[HSE06-D3(BJ)//r²SCAN+rVV10] bare m-HfO2(-111), reaction SiH4 → SiH3* + H* (dissociative adsorption), A_cell = 1.31 nm²: calculated E_LUMO − E_HOMO of the thin slab before the step (surface states counted) = 5.62 eV, pre-reaction HOMO level of the slab relative to E_vac = -7.55 eV, energy of the slab's lowest unoccupied state relative to the vacuum level before reaction = -1.94 eV, calculated gap between the highest occupied and lowest unoccupied levels of the thin slab at the transition state (surface states included) = 4.59 eV, calculated post-reaction bandgap of the thin slab with surface states included and the products still adsorbed = 4.41 eV
[rev-vdW-DF2] SiH3SiHSiH3 adsorbed on Si-terminated MnP-structured RhSi(011) (b < a < c) precovered with 10.1 F nm⁻², slab cell with a surface area of 1.58 nm² (remark: the surface itself rearranges; an adsorbed state may be short-lived; the layer has a lower arrangement that the search missed; may include a further rebuilding of the surface): shortest interfacial Si–Rh bond, adsorbate Si to surface Rh = 2.35 Å, shortest interfacial H–Rh bond, adsorbate H to surface Rh = 1.62 Å, shortest adsorbate-surface Si-Si bond length = 2.88 Å, length of the longest Si-H bond within the adsorbed species = 1.80 Å, longest Si-Si bond length in the adsorbate = 2.37 Å
[HSE06] a C dangling bond (backed by three Si, a C adatom over a second-layer C) with added NH2 near the interface of SiO2 on the polar faces of 4H-SiC, 0.4 Å into the amorphous SiO2 from interface 1, the Si face, (0001), of 4H-SiC against SiO2 (remark: one site in one model; the passivant also bonds to other atoms; the defect moves or rebonds away from this site): net magnetic moment (spin only) in charge state +2 = 0.00 μ_B
[optB88-vdW//rev-vdW-DF2] gas-to-solid reaction Zr(N(CH3)2)4(g) + 2 SiH3CH3(g) → ZrSi2(s) + 4 CH3NCH2(g) + 4 H2(g) + 2 CH4(g) (remark: this method missed its lab check, putting depositions too far uphill): ΔE_elec of reaction = 4.06 eV, ΔrG at 200 °C, pi = 1 bar for every gas = -0.74 eV, ΔrG at 300 °C, pi = 1 bar for every gas = -1.61 eV, ΔrG at 400 °C, pi = 1 bar for every gas = -2.48 eV
[r²SCAN+rVV10] hydroxylated bixbyite In2O3(111), with 3.4 bridging OH per nm², reaction O-GaEt2* + H2O → O-GaEt(OH)* + C2H6 (co-reactant's ligand exchange; following O-H* + GaEt3 → O-GaEt2* + C2H6; the grafted Ga is bonded to one O and one OH of the surface), 1.78 nm² cell: ZPE(TS) − ZPE(adsorbed state) = -0.15 eV, ZPE correction to the apparent activation barrier, measured from the separated reactants = -0.02 eV, change in zero-point energy on adsorption, before reaction = 0.13 eV, ΔZPE of reaction (separated reactants → separated products) = 0.07 eV
[rev-vdW-DF2] bare molybdenum (110) substrate, band of the antisymmetric Mo-N stretch of N bonded to two C and two Mo (mixed with the skeletal bend at N bonded to two C and two Mo; one mode per cell) at the reacting site before the step NMe2* + H* → HNMe2 (earlier: HNMe2 dissociates at a bond to H), 1.1 nm² per periodic cell: average length of the bonds undergoing the stretching vibration = 2.200 Å
[rev-vdW-DF2] Si3H8 adsorbed on Si-terminated IrSi(011) (axes b < a < c) precovered with 4.4 PF3 per nm², slab cell with a surface area of 1.57 nm² (remark: this method missed its lab check on clean surfaces; an adsorbed state may be short-lived; it may split as it lands; it binds differently on the clean surface): E_ads − E_ads(clean surface), positive if weaker = 0.20 eV
[rev-vdW-DF2] reaction Ru(chd)(CO)3* → Ru(cyclo[CH2CHCHCHCHCH])(CO)3* + H* on Al-terminated RuAl(100) precovered with 16.1 H per nm², 1.61 nm² cell, chd: 1,3-cyclohexadiene (remark: this method missed its lab check on clean surfaces' barriers): transition-state energy relative to the adsorbed reactant = 1.21 eV
[r²SCAN+rVV10//rev-vdW-DF2] surface reaction AlH(CH3)2* → Al(CH3)2* + H* over Al3Sc(111) (Al/Sc termination) at a Me-amd coverage of 2.5 per nm², 2.03 nm² cell, Me-amd: N,N'-dimethylacetamidinate (remark: the same calculation in rev-vdW-DF2 missed its lab check on clean surfaces' barriers; the clean surface was searched harder than the layer; the clean surface's cell may differ in width): transition-state destabilization relative to the clean surface, both energies referenced to the gas (positive = less stable) = -0.06 eV
[binary-encounter-Bethe (BEB) theory on G0W0 levels//ωB97X-D3(BJ)] gaseous GeH2F2, name: difluorogermane (remark: not checked against measurements): electron-impact total ionization cross section (TICS) at 200 eV = 5.07 Å², electron-impact total ionization cross section (TICS) at 500 eV = 3.21 Å², electron-impact total ionization cross section (TICS) at 1000 eV = 2.01 Å²
[HSE06] La-doped HfO2/SiO2 on Si(001), Hf atom (bonded to 7 O at 2.02 to 2.33 Å; 2.1 Å into the amorphous HfO2 from the SiO2/HfO2 interface nearest the channel's lower face) in a stack (remark: one small model of the interface): Hf IAO charge (ground state) = 1.47 e
[r²SCAN+rVV10//rev-vdW-DF2] solid Nb(C5H15N2Si)2(NtBu)(NMe2) (C5H15N2Si has SMILES CN(C)[N-][Si](C)(C)C), molecular solid, P21/c, 4 f.u. per primitive cell, assumed isostructural with the tantalum analogue (remark: the same calculation in rev-vdW-DF2 missed its lab check on differences between like compounds): electronic sublimation energy (no vibrational corrections) = 130.5 kJ mol⁻¹, latent heat of sublimation at 298 K, estimated by subtracting 2RT from the static energy = 125.6 kJ mol⁻¹
[RPBE] MgAl2O4 [Fd-3m], spinel, [111] tension, all other stress components relaxed: true tensile stress σ at ε = 15% = 36.6 GPa, true tensile stress σ at ε = 17.5% = 37.3 GPa, true tensile stress σ at ε = 20% = 37.0 GPa, true tensile stress σ at ε = 22.5% = 36.7 GPa, true tensile stress σ at ε = 25% = 36.3 GPa
[r²SCAN+rVV10] Q³ α-cristobalite SiO2(101) surface (4.9 SiOH nm⁻²), gain peak (mostly the O-H stretch of hydrogen-bonded OH bonded to Si) in the infrared difference spectrum (after less before, reacting groups only, field normal to the surface, 20 cm-1 line width) of the step O-SiMe3* + MgCp2 → O-Mg(C5H5)* + Si(C5H5)Me3 (earlier: SiMe3(NMe2) binds at O-H and loses NMe2 as HNMe2), 1.6 nm² per periodic cell (remark: not checked against measurements; the product may have lower forms): gain in integrated IR intensity per cell, taken as that of one line of matching height = 3.6 km/mol
[r²SCAN+rVV10//rev-vdW-DF2] reaction Al(C2H5)* → Al* + C2H5* on Al/Cu-terminated θ-CuAl2(101) (remark: this method puts whole depositions too far uphill): ΔEr (each adsorbed species calculated separately) = -0.01 eV
[r²SCAN] amorphous phase of In-Ga-Zn-O with 5:1:6 cation stoichiometry, O atom (bonded to 3 In at 2.05 to 2.08 Å), quenched structure 5, no defects (remark: such values missed their lab check; a learned potential made the glass): ¹⁷O C_Q = 5.24 MHz, asymmetry ηQ of the quadrupole coupling tensor = 0.60
[a mean-field microkinetic model on rev-vdW-DF2 (worse than guessing on published processes)] thermal-mode ALD Pt on Pt(111) (precursor: Pt(CH3)2(CO)2, co-reactant: (CH3)3CNH2), doses: 10 Pa for 2 s then 100 Pa for 10 s, with 5 s purges (remark: this model missed its lab check; the model has no sink for the precursor's carbon, so any that stays limits growth; by-products leave only because the model's crowding weakens their binding; unlimited, CVD-like growth from an endless supply of gas, with solid C favoured): net growth per cycle (GPC) of Pt at 200 °C = 35 atoms/nm², net growth per cycle (GPC) of Pt at 300 °C = 2400 atoms/nm²
[PBEsol on r²SCAN geometries] interstitial Pt in amorphous Al2O3, Fermi level in the centre of the gap (remark: not checked against measurements; a learned potential made the glass): charge state with the lowest formation energy = 0.00 e
[r²SCAN+rVV10] Al/Ta co-doped orthorhombic Pbcn Hf0.5Zr0.5O2 with 6.25% Al and 6.25% Ta on the cation sites, lattice-matched to the polar phase's (001) plane under -2% biaxial strain, own minimum-energy orientation, cation disorder from a single Hf14Zr14Al2Ta2O64 SQS: Bader charge of Al (average) = 2.60 e, Bader charge of Hf (average) = 2.73 e, Bader charge of Zr (average) = 2.70 e, Bader charge of Ta (average) = 3.05 e, Bader charge of O (average) = -1.36 e
[RPBE//r²SCAN+rVV10] clean GaAs(110), reaction CCl4(g) → CCl3* + Cl* (dissociative adsorption; CCl3 goes to the As atom and Cl to the Ga atom) at two bonded surface atoms (bare Ga and bare As), 1.35 nm² cell (remark: not checked against measurements): adsorption energy prior to reaction, negative for binding = 0.29 eV, overall reaction energy, from the separated reactants to the product = -0.79 eV
[rev-vdW-DF2] surface reaction CH2CHCH(CH2)O(ads) + O(ads) → CH2CCH(CH2)O(ads) + OH(ads) on Rh(100) (remark: this method missed its lab check): activation energy relative to the separately adsorbed reactants = 1.26 eV
[one-shot HSE06 on r²SCAN+rVV10 orbitals and geometries] unsupported 6-cation-layer Hf0.5Zr0.5O2 (101) slab cleaved from the tetragonal P42/nmc phase, indexed on a 3.6 × 3.6 × 5.2 Å cell, Hf and Zr in alternate planes, with 2 H2O taken up on each face, doped with 1 Sr for Hf and 1 O vacancy per 45 Å² cell, dopants in the outermost cation layer at the face with the higher vacuum level before doping (remark: not checked against measurements): doping reaction energy (reactant: rock-salt SrO, by-product: monoclinic HfO2) = -1.459 eV per Sr
[r²SCAN] amorphous phase of In-Ga-Zn-O with 4:1:1 cation stoichiometry, In atom (bonded to 6 O at 2.11 to 2.54 Å), quenched structure 7, no defects (remark: such values missed their lab check, which had only other elements; a learned potential made the glass): C_Q(¹¹⁵In) = 177 MHz, asymmetry ηQ of the quadrupole coupling tensor = 0.68
[HSE06] rock salt MgO, complex of a gallium dopant on a magnesium site and a gallium dopant on a magnesium site, ground-state structure at each charge state q (remark: the pair may not be bound; not checked against measurements): shift of the defect formation energy on -1.5% hydrostatic volume change, q = +2, Fermi level pinned at the valence band maximum = 7 meV, shift of the defect formation energy on +1.5% hydrostatic volume change, q = +2, Fermi level pinned at the valence band maximum = -5 meV, ΔEf at -2% biaxial strain in the (001) plane, lowest-energy defect orientation, q = +2, EF = E_VBM = 94 meV, ΔEf at +2% biaxial strain in the (001) plane, lowest-energy defect orientation, q = +2, EF = E_VBM = 26 meV, change in defect formation energy at -1% strain under uniaxial stress along [110] for charge state +2, most favorable orientation, Fermi level at the VBM = 65 meV, change in defect formation energy at +1% strain under uniaxial stress along [110] for charge state +2, most favorable orientation, Fermi level at the VBM = 82 meV